DFT results

- BeZn₃S₄ in #215, +1.6% axial strain along [001] at fixed cross-section: GGA-PBEsol static permittivity 9
- BaAu₂GaGe in #119, biaxial ε∥ = -0.75%, (110) plane: SevenNet-0 (machine-learned potential) lowest optical phonon at the zone centre (negative if imaginary) 45.23 cm⁻¹
- BeZn₅S₄Se₂ in #156: r2SCAN meta-GGA density 4.372 g/cm³, mean distance to the nearest neighbour 2.294 Å, lattice constant a 3.816 Å, lattice constant c 18.74 Å, mean distance from the Be site to its 4 nearest neighbours 2.257 Å
- BaPbCl₄ in #123: DFT-LDA shear modulus (Hill average) 13.69 GPa, Young's modulus (Hill average) 37.25 GPa, elastic constant C11 63.06 GPa, elastic constant C12 39.41 GPa, elastic constant C13 30.38 GPa
- SrCa₃Ge₄ in #8, +1% uniaxial strain parallel to [100]: r2SCAN meta-GGA density of states within about 0.2 eV of the Fermi level 0.350 states/eV per atom, energy relative to the unstrained cell 0.751 meV/atom, uniaxial stress, positive in tension 0.868 GPa
- Pt₂IBr₃ in #1: GGA-PBEsol (remark: doubtful) mean electronic relative permittivity 8.707, long-wavelength refractive index (mean over directions) 2.951
- Nb₄Co₃Ir in #139, -3% uniaxial strain parallel to [110]: GGA-PBEsol volume 14 Å³/atom
- ScAgGa₂ in #123: r2SCAN meta-GGA (remark: without LO-TO splitting) top optical phonon 245 cm-1